Simulation summary

| Formula | Space group | Functional | Result | experiment |
|---|---|---|---|---|
| Hf2Ta4Al7 | R-3m | DFT (r2SCAN) | density 9.68 g/cm³; energy above competing phases 16 meV/atom; cohesive energy 5.75 eV/atom; states at Fermi level 0.57 per eV per atom | - |
| ordered Ga0.875Al0.125Sb | F-43m | r2SCAN+rVV10 | density 5.42 g/cm³; energy above competing phases 1 meV/atom; cohesive energy 3.17 eV/atom | - |
| Mn12In4B3 | Im-3m | DFT (r2SCAN) | density 6.82 g/cm³; energy above competing phases 64 meV/atom; cohesive energy 3.63 eV/atom; states at Fermi level 0.49 per eV per atom | - |
| RbZn3GaS5 | P2221 | DFT (r2SCAN) | density 3.93 g/cm³; energy above competing phases 52 meV/atom; cohesive energy 3.31 eV/atom | - |
| SrNiCu | Imma | r2SCAN+rVV10 | density 6.70 g/cm³; cohesive energy 3.58 eV/atom; states at Fermi level 0.275 per eV per atom | - |
| SiBCP | P3m1 | DFT (r2SCAN) | density 3.02 g/cm³; energy above competing phases 136 meV/atom; cohesive energy 5.72 eV/atom | - |
| NaWO3 | Cmcm | DFT (r2SCAN) | density 7.19 g/cm³; energy above competing phases 43 meV/atom; cohesive energy 5.76 eV/atom; states at Fermi level 0.18 per eV per atom | - |
| LiAs | P3221 | DFT (r2SCAN) | density 3.74 g/cm³; energy above competing phases 77 meV/atom; cohesive energy 2.72 eV/atom; states at Fermi level 0.00 per eV per atom | LiAs (monoclinic, P21/c): density 3.77 g/cm³ (X-ray) |
| KAlSi | P4/nmm | DFT (r2SCAN) | density 2.09 g/cm³; energy above competing phases -60 meV/atom; cohesive energy 3.19 eV/atom; states at Fermi level 0.15 per eV per atom | - |
| Ti5O9 | Cm | DFT (r2SCAN) | density 4.04 g/cm³; cohesive energy 6.73 eV/atom; states at Fermi level 0.23 per eV per atom | Ti5O9 (triclinic, P-1): density 4.31 g/cm³ (X-ray density), cohesive energy 6.5731 eV per atom (0 K) |
| antifluorite Rh2As | - | r2SCAN+rVV10 | density 10.21 g/cm³; energy above competing phases -106 meV/atom; cohesive energy 5.42 eV/atom; states at Fermi level 0.33 per eV per atom | - |
| NdHoB2N4 | R32 | DFT (r2SCAN) | density 6.92 g/cm³; energy above competing phases 33 meV/atom | - |
| Nb2Ru3Ge2 | R3m | DFT (r2SCAN) | density 9.49 g/cm³; energy above competing phases -41 meV/atom; cohesive energy 6.11 eV/atom | - |
| La3Bi5O12 | P-1 | r2SCAN+U | density 7.60 g/cm³; energy above competing phases 58 meV/atom | - |
| RuTeS | Pbca | r2SCAN+rVV10 | density 7.73 g/cm³; energy above competing phases 63 meV/atom; cohesive energy 4.60 eV/atom | - |
| InTi4N5 | C2/m | DFT (r2SCAN) | density 5.55 g/cm³; energy above competing phases 39 meV/atom; cohesive energy 6.06 eV/atom; states at Fermi level 0.31 per eV per atom | - |
| La3SbTe3 | P213 | DFT (PBEsol) | density 7.08 g/cm³; energy above competing phases -36 meV/atom | - |
| Ir2TiAl | I4/mmm | DFT (r2SCAN) | density 13.33 g/cm³; energy above competing phases 73 meV/atom; cohesive energy 6.64 eV/atom; states at Fermi level 0.58 per eV per atom | - |
| ZnBeS2 | Pna21 | DFT (r2SCAN) | density 3.42 g/cm³; energy above competing phases 14 meV/atom; cohesive energy 3.88 eV/atom | - |
| KBa7Hf4Ta4O24 | P-43m | DFT (r2SCAN) | density 8.36 g/cm³; energy above competing phases 21 meV/atom; cohesive energy 6.88 eV/atom; states at Fermi level 0.20 per eV per atom | - |
| Al3VO6 | R32 | r2SCAN+U | density 4.23 g/cm³ | - |
| K4Li25 | I-43m | DFT (r2SCAN) | density 0.68 g/cm³; energy above competing phases 99 meV/atom; cohesive energy 1.38 eV/atom; states at Fermi level 0.45 per eV per atom | - |
| GdBi11O12(CO3)(SO3)5 | P1 | DFT (r2SCAN) | density 7.60 g/cm³; energy above competing phases 64 meV/atom; cohesive energy 4.33 eV/atom | - |
| InTaN2 | Pna21 | DFT (r2SCAN) | density 6.35 g/cm³; energy above competing phases 234 meV/atom; cohesive energy 5.59 eV/atom | - |